Simulation summary

amorphous InGaZnO$_{4}$ (a-InGaZnO$_{4}$), O atom (bonded to 3 In and 1 Zn; 2.77 Å from the defect) at an O vacancy holding two H (charge +2; as one H on metal and a hydroxyl; the missing O was bonded to 3 In and 1 Zn; nearest metals In at 1.8 Å, Zn at 2.0 Å, In at 2.4 Å, In at 2.6 Å and Ga at 3.5 Å) by DFT (r2SCAN) (remark: such values missed their lab check; a learned potential made the glass; includes a lasting rearrangement of the glass) => quadrupole coupling C_Q of ¹⁷O 2.80 MHz, field-gradient asymmetry η 0.68
amorphous gallium zinc oxide with an atomic Ga:Zn ratio of 5:1, O atom (bonded to 3 Ga and 1 Zn; 2.53 Å from the defect) at an O vacancy holding one H (charge +1; as H on metal; the missing O was bonded to 3 Ga; nearest metals Ga at 1.8 Å, Ga at 2.2 Å, Ga at 2.4 Å, Ga at 3.3 Å and Ga at 3.5 Å) by DFT (r2SCAN) (remark: such values missed their lab check; a learned potential made the glass) => quadrupole coupling C_Q of ¹⁷O 4.26 MHz, field-gradient asymmetry η 0.58
amorphous oxide with a metal composition of In:Ga:Zn = 3:1:2, O atom (bonded to 2 In, 1 Ga and 1 Zn at 1.82 to 2.62 Å), defect-free, melt-quenched sample 6 by LAK on r2SCAN geometries (remark: such values missed their lab check; a learned potential made the glass) => quadrupole coupling C_Q of ¹⁷O 4.11 MHz
amorphous gallium zinc oxide with an atomic Ga:Zn ratio of 1:2, O atom (bonded to 1 Ga and 2 Zn; 2.76 Å from the defect) at interstitial H (charge -1; as H on metal; nearest metals Ga at 1.5 Å, Zn at 2.2 Å, Zn at 2.3 Å, Zn at 2.9 Å and Zn at 3.4 Å) by HSE06 on r2SCAN geometries (remark: such values missed their lab check; a learned potential made the glass; usually not the lowest form at this charge; the sign means little, as η is near 1) => quadrupole coupling C_Q of ¹⁷O 4.10 MHz
amorphous oxide with a metal composition of In:Ga:Zn = 10:1:1, O atom (bonded to 4 In at 2.11 to 2.35 Å) (the higher in coupling of 2 such), defect-free, melt-quenched sample 4 by LAK on r2SCAN geometries (remark: such values missed their lab check; a learned potential made the glass) => quadrupole coupling C_Q of ¹⁷O 3.12 MHz
amorphous oxide with a metal composition of In:Ga:Zn = 4:2:3, O atom (of a hydroxyl; neighbours Zn at 1.93 Å (which has 4 O), Zn at 2.02 Å (5 O), Zn at 2.38 Å (5 O); H at 0.971 Å; 0.97 Å from the defect) at interstitial H (charge -1; as a hydroxyl; nearest metals Zn at 2.4 Å, Zn at 2.4 Å, Ga at 2.5 Å, Zn at 2.6 Å and Ga at 2.8 Å) by LAK on r2SCAN geometries (remark: such values missed their lab check; a learned potential made the glass; it may ionize in a larger cell; metals trap two of the electrons, and in HSE06 such forms are almost never as stable as charge +1) => quadrupole coupling C_Q of ¹⁷O -5.96 MHz, field-gradient asymmetry η 0.38
amorphous oxide with a metal composition of In:Ga:Zn = 2:2:1, O atom (bonded to 1 In and 2 Ga at 1.84 to 2.22 Å), defect-free, melt-quenched sample 8 by HSE06 on r2SCAN geometries (remark: such values missed their lab check; a learned potential made the glass) => quadrupole coupling C_Q of ¹⁷O 5.77 MHz
amorphous oxide with a metal composition of In:Ga:Zn = 4:1:1, O atom (bonded to 2 In, 1 Ga and 1 Zn; to 1 In, 1 Ga and 1 Zn without the defect; 3.27 Å from the defect) at interstitial H (charge -1; as a hydroxyl; nearest metals Zn at 2.5 Å, In at 2.8 Å, In at 2.8 Å, Ga at 3.0 Å and Ga at 3.1 Å) by LAK on r2SCAN geometries (remark: such values missed their lab check; a learned potential made the glass; it may ionize in a larger cell; metals trap two of the electrons, and in HSE06 such forms are almost never as stable as charge +1) => quadrupole coupling C_Q of ¹⁷O -3.80 MHz
amorphous indium zinc oxide with an atomic In:Zn ratio of 1:3, O atom (bonded to 1 In and 3 Zn at 1.99 to 2.19 Å), defect-free, melt-quenched sample 4 by r2SCAN with semicore states (remark: such values missed their lab check; a learned potential made the glass) => quadrupole coupling C_Q of ¹⁷O 4.25 MHz
amorphous indium gallium oxide with an atomic In:Ga ratio of 1:5, O atom (bonded to 1 In and 2 Ga at 1.83 to 2.12 Å), defect-free, melt-quenched sample 1 by HSE06 on r2SCAN geometries (remark: such values missed their lab check; a learned potential made the glass) => quadrupole coupling C_Q of ¹⁷O 5.72 MHz
amorphous oxide with a metal composition of In:Ga:Zn = 3:1:1, O atom (bonded to 3 In and 1 Ga; 3.89 Å from the defect) at an O vacancy holding two H (charge 0; as two H on metals; the missing O was bonded to 2 In and 2 Zn; nearest metals Zn at 1.9 Å, In at 2.2 Å, Zn at 2.5 Å, In at 2.5 Å and Zn at 3.0 Å) by DFT (r2SCAN) (remark: such values missed their lab check; a learned potential made the glass) => quadrupole coupling C_Q of ¹⁷O -3.37 MHz, field-gradient asymmetry η 0.45
amorphous Ga$_{2}$O$_{3}$ (a-Ga$_{2}$O$_{3}$), O atom (bonded to 3 Ga; 3.23 Å from the defect) at an O vacancy (charge 0; the missing O was bonded to 3 Ga; nearest metals Ga at 1.5 Å, Ga at 1.6 Å, Ga at 2.2 Å, Ga at 3.4 Å and Ga at 3.5 Å) by DFT (r2SCAN) (remark: such values missed their lab check; a learned potential made the glass) => quadrupole coupling C_Q of ¹⁷O 4.93 MHz, field-gradient asymmetry η 0.17
amorphous oxide with a metal composition of In:Ga:Zn = 2:1:1, O atom (bonded to 2 In and 2 Zn; 2.66 Å from the defect) at an O vacancy holding one H (charge +1; as H on metal; the missing O was bonded to 3 In and 1 Zn; nearest metals Zn at 1.9 Å, In at 2.2 Å, In at 2.4 Å, In at 2.6 Å and In at 3.5 Å) by HSE06 on r2SCAN geometries (remark: such values missed their lab check; a learned potential made the glass) => quadrupole coupling C_Q of ¹⁷O -1.22 MHz
amorphous indium gallium oxide with an atomic In:Ga ratio of 3:1, O atom (bonded to 4 In; 3.09 Å from the defect) at interstitial H (charge -1; as H on metal; nearest metals Ga at 1.7 Å, In at 1.7 Å, Ga at 2.6 Å, In at 2.9 Å and In at 3.4 Å) by LAK on r2SCAN geometries (remark: such values missed their lab check; a learned potential made the glass; usually not the lowest form at this charge; includes a lasting rearrangement of the glass) => quadrupole coupling C_Q of ¹⁷O -2.66 MHz
amorphous In-Ga-Zn oxide (In:Ga:Zn = 1:3:6), O atom (neighbours Ga at 1.79 Å (which has 4 O), Zn at 1.93 Å (4 O), Zn at 1.99 Å (4 O); 3.57 Å from the defect) at an O vacancy holding one H (charge +1; as H on metal; the missing O was bonded to 1 In, 2 Ga and 1 Zn; nearest metals Ga at 1.8 Å, Zn at 1.9 Å, In at 2.6 Å, Ga at 2.9 Å and Ga at 3.3 Å) by HSE06 on r2SCAN geometries (remark: such values missed their lab check; a learned potential made the glass; includes a lasting rearrangement of the glass) => quadrupole coupling C_Q of ¹⁷O 5.38 MHz, field-gradient asymmetry η 0.65
amorphous indium gallium oxide with an atomic In:Ga ratio of 1:1, O atom (bonded to 2 In and 1 Ga; 3.43 Å from the defect) at an O vacancy (charge +2; the missing O was bonded to 4 In; nearest metals In at 2.1 Å, In at 2.2 Å, In at 2.5 Å, In at 2.7 Å and Ga at 3.7 Å) by DFT (r2SCAN) (remark: such values missed their lab check; a learned potential made the glass) => quadrupole coupling C_Q of ¹⁷O 4.79 MHz, field-gradient asymmetry η 0.41
amorphous In-Ga-Zn oxide (In:Ga:Zn = 1:3:2), O atom (bonded to 2 In and 2 Ga; 2.89 Å from the defect) at an O vacancy holding one H (charge -1; as H on metal; the missing O was bonded to 1 In, 1 Ga and 2 Zn; nearest metals Zn at 1.4 Å, Ga at 1.6 Å, Zn at 2.3 Å, In at 2.4 Å and Ga at 3.4 Å) by LAK on r2SCAN geometries (remark: such values missed their lab check; a learned potential made the glass; it may ionize in a larger cell; metals trap two of the electrons, and in HSE06 such forms are almost never as stable as charge +1) => quadrupole coupling C_Q of ¹⁷O 1.66 MHz
amorphous In-Ga oxide (In:Ga = 1:2), O atom (bonded to 1 In and 2 Ga; 2.54 Å from the defect) at an O vacancy holding two H (charge +2; as one H on metal and a hydroxyl; the missing O was bonded to 1 In and 2 Ga; nearest metals Ga at 1.8 Å, In at 2.1 Å, Ga at 2.2 Å, In at 3.3 Å and Ga at 3.6 Å) by HSE06 on r2SCAN geometries (remark: such values missed their lab check; a learned potential made the glass; the structure isn't a minimum in HSE06) => quadrupole coupling C_Q of ¹⁷O 6.09 MHz
amorphous oxide with a metal composition of In:Ga:Zn = 1:2:1, O atom (bonded to 2 In and 1 Zn; to 1 In, 1 Ga and 1 Zn without the defect; 2.91 Å from the defect) at an O vacancy holding one H (charge -1; as H on metal; the missing O was bonded to 1 In, 2 Ga and 1 Zn; nearest metals Zn at 1.8 Å, In at 2.2 Å, Ga at 2.4 Å, Ga at 3.1 Å and Zn at 3.4 Å) by LAK on r2SCAN geometries (remark: such values missed their lab check; a learned potential made the glass; it may ionize in a larger cell; metals trap two of the electrons, and in HSE06 such forms are almost never as stable as charge +1) => quadrupole coupling C_Q of ¹⁷O 2.91 MHz